Computed values

Crystal & Symmetry & Case & Theory & Result \\
\hline
Zr$_{2}$S$_{3}$ & #12 & -2.25% strain along the [100] axis, no transverse cell relaxation & GFN1-xTB (tight binding) & density of states within about 0.2 eV of the Fermi level 2.514 states/eV per atom; energy relative to the unstrained cell 2.305 meV/atom; uniaxial stress, positive in tension -2.088 GPa \\
VCr$_{2}$ & #11 & - & rMS-RPBEl & density of states within about 0.2 eV of the Fermi level 0.612 states/eV per atom \\